r2SCAN+rVV10 predicts that RbMgAcBr6 (space group P-31c) has a NN Mg–Br separation of 2.69 angstrom, a NN Ac–Br separation of 3.04 angstrom and a NN Rb–Br separation of 3.37 angstrom.

HSE06 predicts that C$_{10}$H$_{8}$CaCuO$_{11}$ (space group C2/c) has a size of the largest magnetic moment inside any copper atomic sphere of 0.78 Bohr magnetons.

r2SCAN+rVV10 gives ReAgCl$_{4}$ (space group P-1) an effective mass of electrons of 4.20 mₑ.

r2SCAN+rVV10 gives NpAgK$_{2}$Cl$_{8}$ (space group P2/m) a theoretical smallest direct gap of 0.40 eV and a theoretical band gap in the presence of spin-orbit coupling of 0.18 eV.